Simulation summary

compound & space group & system & functional & remark & result \\
\hline
CsAuSe2O8 & P-1 & - & TASK & doubtful & conduction-band effective mass 5.88 m₀ \\
orthorhombic Cs$_3$Ta$_2$NbO$_9$ & Cmmm, #65 & - & HSE06 & - & crystallographic density D$_x$ 8.024 g/cm3; mean nearest-neighbour (NN) spacing 2.217 Å; lattice parameter along the a axis 5.795 Å; b-axis lattice constant 17.39 Å; c lattice constant 4.098 Å; avg. NN distance at the Cs site (12 neighbors) 2.898 Å \\
monoclinic ZnMoO$_4$ & C2/c, #15 & - & HSE06 & - & avg. NN distance at the Zn site (2 neighbors) 1.911 Å \\
LaInO3 & P63/mmc & -2.4% biaxial strain in the (0001) plane & PET-OMat-S (machine-learned potential) & - & total energy per atom referenced to zero strain 10.73 meV/atom; average in-plane stress (tensile positive) -4.680 GPa \\
hexagonal Mg$_5$In & P$\bar{6}$2m, #189 & - & PBEsol & - & DOS within ~0.2 eV of E$_F$ 0.466 states/eV per atom; direction-averaged Drude plasma frequency 7.244 eV; Drude plasma frequency for light polarized in the basal plane 7.280 eV; ħω_p,c 7.170 eV; orientation-averaged ρλ product 9.556 10⁻¹⁶ Ω m²; ρ$_{0λ}$ within the basal plane 9.718 10⁻¹⁶ Ω m² \\
orthorhombic NbRuPtPd & Pmmm, #47 & - & r²SCAN & - & DOS within ~0.2 eV of E$_F$ 0.676 states/eV per atom; average Fermi velocity 3.585 10⁵ m/s \\
AgPCO & P21/m & - & r²SCAN+D3(BJ) & - & hole effective mass (harmonic mean over directions) 0.551 m₀ \\
SrLaIr & Cmcm & - & PBEsol & - & heat of formation -0.38 eV/atom \\
monoclinic Sc$_2$GeS$_4$ & C2/m, #12 & - & mTASK & - & theoretical lowest direct band-gap energy E$_{dir}$ 1.614 eV \\
orthorhombic ZrIrCu & Cmcm, #63 & at 20 GPa & r²SCAN & - & lowest zone-center optical phonon frequency (negative if imaginary) 98.76 cm⁻¹ \\
hexagonal InFeO$_3$ & P6$_3$/mmc, #194 & - & HSE06 & not the ground state; without LO-TO splitting & highest phonon wavenumber at q = 0 (without LO–TO splitting) 661 cm⁻¹ \\
TiGeO4 & I-4m2 & -2.4% biaxial strain in the (110) plane & rigid-ion Morse (force field) & - & total energy per atom referenced to zero strain 14.41 meV/atom; average in-plane stress (tensile positive) -9.146 GPa \\